[DFT-HSE06] rhombohedral CsTmS₂ (R3̄m), point defect V_S (remark: further charges may be stable; 4f levels left out): (+1/+2) level relative to the valence band maximum = 1.99 eV, (+1/+2) level's depth below the conduction band minimum = 1.01 eV, (0/+1) level relative to the valence band maximum = 2.90 eV, (0/+1) level's depth below the conduction band minimum = 0.10 eV
[DFT-HSE06] CaAgSbTe3 (P21/m), Ca on Sb's site: (-1/0) level relative to the valence band maximum = 0.00 eV, (-1/0) level's depth below the conduction band minimum = 1.22 eV
[DFT-HSE06] zinc-blende GaAs (F-43m), S on As's site next to a vacancy of Ga: (-1/0) level relative to the valence band maximum = 0.27 eV, (-1/0) level's depth below the conduction band minimum = 1.08 eV, (-2/-1) level relative to the valence band maximum = 0.46 eV, (-2/-1) level's depth below the conduction band minimum = 0.88 eV
[r2SCAN with HSE06 band edges] Sm2O2(CN2) (P-3m1), N vacancy (remark: further charges may be stable; 4f levels left out): (-3/-2) level relative to the valence band maximum = 4.87 eV, (-3/-2) level's depth below the conduction band minimum = 0.17 eV